Calculated properties

Formula, Space group, Functional, Remark, Formation energy [eV/atom]
indium gallium phosphide In3Ga2P5, No. 44, r2SCAN, doubtful: it includes the strain energy of another functional's geometry, -0.41